Calculated properties

Within r2SCAN+rVV10, trigonal CdSb2O6 (space group P321) is found to have a density of 6.78 g/cm³, an energy above competing phases of -44 meV/atom and a cohesive energy of 4.28 eV/atom.
tetragonal HfZrAgH3 (space group P4/nmm) was studied in r²SCAN, where its energy of formation equals -0.43 eV per atom.
The (110) surface of B2AsP (space group I-42d) was studied in r2SCAN+rVV10, where its surface energy equals 2.04 J/m².
CsAuSn15Te15 (space group P1) was studied in r²SCAN, where its bulk modulus equals 23 GPa.
monoclinic LiBeB5As (space group P21/c) was studied in HSE06, where its calculated least direct gap equals 2.53 eV.
Within r²SCAN, orthorhombic BaCo10As6 (space group Pnma) is found to have an energy of formation of -0.22 eV per atom.
tetragonal W3ReGa (space group P4/nmm) was studied in r²SCAN, where its density equals 17.53 g/cm³, its energy above competing phases equals -4 meV/atom, its cohesive energy equals 6.91 eV/atom and its states at Fermi level equals 0.32 per eV per atom.
trigonal DyYF6 (space group P321) was studied in HSE06, where its volume equals 11.5 Å³ per atom.
Within r²SCAN, triclinic Na7Ba4CaMg4SiO4(PO4)7 (space group P1) is found to have an energy of formation of -2.86 eV per atom.
Within r²SCAN, a tetragonal HgZnTe2(110) slab (space group I-42d) is found to have a surface energy of 0.22 J/m².
Within r²SCAN, the (010) surface of Pa3Pt (space group Pnma) is found to have a surface energy of 1.63 J/m².
Within r²SCAN, an orthorhombic YGe2(130) slab (space group Cmcm) is found to have a surface energy of 0.92 J/m².
a hexagonal KNbTe2(0001) slab (space group P63/mmc) was studied in r2SCAN+rVV10 (remark: may be polar), where its surface energy equals 0.85 J/m².
Within r²SCAN, H_i in orthorhombic Ta2NbC3 (space group Cmcm) is found to have a binding energy of one added H atom of -0.89 eV, a volume that one added H atom takes up of 2.1 Å³ and a change of the cell's net moment with one H atom added of 0.00 μB.
TlCrS2 (space group R-3m) was studied in r2SCAN+rVV10, where its calculated band gap equals 0.00 eV.
Within r²SCAN, hexagonal K2O2 (space group P-62m) is found to have a net moment of 0.00 μB per atom.
Within HSE06, V3(PO4)2 (space group P21/c) is found to have a largest atomic moment of 2.31 μB, a magnetisation of 0.00 T and a lead of parallel spins over the best other order of -39 meV per magnetic atom.
CeTiO4 (space group I41/a) was studied in r2SCAN+U, where its calculated band gap equals 1.90 eV.
The (10-1) surface of CrTiNb10Te16 (space group Pm) (slab: large) was studied in r²SCAN, where its adsorption energy of H by r2SCAN equals -0.56 eV, its adsorption energy of N by r2SCAN equals -0.89 eV and its adsorption energy of H less that of N by r2SCAN equals 0.33 eV.
a tetragonal Sc4Ge2C(001) slab (space group I4/mmm) was studied in r²SCAN (remark: on (001), N next to Sc, H to Ge and Sc), where its barrier to splitting gaseous NH3 in r2SCAN equals 0.05 eV, its barrier to splitting adsorbed NH3 in r2SCAN equals 1.13 eV and its transition-state energy for splitting NH3 in r2SCAN equals 0.05 eV.
trigonal MoB2S4 (space group P3m1) was studied in r2SCAN+rVV10, where its density equals 3.74 g/cm³, its energy above competing phases equals 14 meV/atom and its cohesive energy equals 5.11 eV/atom.
Within r²SCAN, rhombohedral Ba9Ni4Sn5O27 (space group R-3m) is found to have a volume of 14.2 Å³ per atom.
Within r2SCAN+rVV10, a tetragonal Cs8Li5Cu3Te8(001) slab (space group P-4m2) is found to have a semilocal ionisation energy of 1.73 eV and a semilocal electron affinity of 0.30 eV.
Within RPBE, monoclinic Ba2Mg2Bi3 (space group C2/m) is found to have an adsorption energy of C by RPBE of 4.65 eV.